First-principles data

We ran r2SCAN+rVV10 on an m-ZrO2 (110) slab in vacuum (P21/c, 8 cation layers) (4 H2O(ads) per side per cell, cell area 39 Å²) (remark: not checked against measurements) and found that its mean bond length in cation layer 1 (counted from the surface, mean of both faces) is 2.141 Å, its mean bond length in cation layer 2 (counted from the surface, mean of both faces) is 2.143 Å, its mean bond length in cation layer 3 (counted from the surface, mean of both faces) is 2.144 Å and its mean bond length in cation layer 4 (counted from the surface, mean of both faces) is 2.145 Å.

We ran r2SCAN+rVV10 on a Hf atom (in a molecule with no bond to the surface; bonded to 3 N and 5 C) of intact adsorbed HfCp(NMe2)3 on SiO2 (amorphous, Si-CH3 coverage 4.1 nm⁻²) (coverage = 0.69/nm2) (remark: one small patch, and a learned potential made the glass) and found that its shortest bond length Hf-N is 2.04 Å, its longest bond length Hf-N is 2.05 Å, its shortest bond length Hf-C is 2.53 Å, its longest bond length Hf-C is 2.58 Å and its height above the adsorbate-free surface's top heavy atom is 2.2 Å.

We ran ωB97M-V/C-PCM//B3LYP-D4 on the aqueous cleavage of the Si-Si bond of SiF-Si across the dimer of a nine-atom cage cut from Si(100) and capped with H (a cluster model of silicon) by HF (explicit solvation by 3 further H2O, 1 mol dm⁻³ etchant, by an associative mechanism) (remark: this method missed its lab check; the change with temperature is unreliable) and found that its log10 of the Eyring rate per bond in s⁻¹ (80 °C, 1 mol/L of etchant) is -1.0.

We ran LAK on r2SCAN geometries on an O atom (bonded to 1 In and 2 Ga; 2.78 Å from the defect) at an O vacancy holding two H (charge 0; as two H on metals; the missing O was bonded to 2 In and 1 Zn; nearest metals In at 2.0 Å, In at 2.1 Å, Zn at 2.2 Å, Ga at 2.9 Å and Zn at 3.3 Å) in melt-quenched amorphous InGaZnO4 (quench rate 3 K/ps) (remark: such values missed their lab check; a learned potential made the glass) and found that its quadrupole coupling C_Q of ¹⁷O is 4.95 MHz.